[optPBE-vdW] monoclinic Ni3Al5 (C2/m, no. 12): near-Fermi-level density of states (DOS, window half-width ≈ 0.2 eV) = 0.344 states/eV per atom
[DFT (r2SCAN)] zeta′-Au5Sn, (0001) in-plane biaxial strain of +3%, no out-of-plane cell relaxation (remark: doubtful: the k-mesh, or the interpolation on it, may be too coarse): near-Fermi-level density of states (DOS, window half-width ≈ 0.2 eV) = 0.304 states/eV per atom, energy relative to the unstrained structure = 25.10 meV per atom
[DFT (PBEsol)] monoclinic Pd5Ni4 (C2/m, no. 12): near-Fermi-level density of states (DOS, window half-width ≈ 0.2 eV) = 1.605 states/eV per atom, largest atomic spin magnetic moment = 0.798 μ_B
[hybrid DFT (HSE06)] Co4Al3Ga (P4/mmm), at 10 GPa: near-Fermi-level density of states (DOS, window half-width ≈ 0.2 eV) = 0.214 states/eV per atom
[hybrid DFT (HSE06)] tetragonal SmRuGe (P4/nmm, no. 129), in the SmFeGe lattice: near-Fermi-level density of states (DOS, window half-width ≈ 0.2 eV) = 0.416 states/eV per atom, spin polarization near E_F = 10.34 %, largest atomic spin magnetic moment = 5.355 μ_B
[r2SCAN+D3(BJ)] rhombohedral iridium(IV) sulfide (IrS2) (R-3m, no. 166) (remark: doubtful: the average over energy may be far from the value at the Fermi level itself, and can even change the other way): near-Fermi-level density of states (DOS, window half-width ≈ 0.2 eV) = 0.862 states/eV per atom
[hybrid DFT (HSE06)] ScRhGe (P-62m), +1.6% uniaxial strain along [11-20]: near-Fermi-level density of states (DOS, window half-width ≈ 0.2 eV) = 0.257 states/eV per atom, energy relative to the unstrained structure = 2.721 meV per atom, σ (uniaxial, tension positive) = 3.350 GPa
[DFT (PBEsol)] tetragonal AuPdSn4 (I-4m2, no. 119): near-Fermi-level density of states (DOS, window half-width ≈ 0.2 eV) = 0.439 states/eV per atom